zinc-blende InAs in F-43m, P on In's site, charge +2 | PBEsol | d(P–As) for the 4 closest As atoms 2.40 Å
zinc-blende GaAs in F-43m, P on Ga's site, charge +2 | HSE06 | d(P–As) for the 4 closest As atoms 2.38 Å | P–As bond-stretching stiffness for each of the 4 As atoms closest to P 5.3 eV/Å²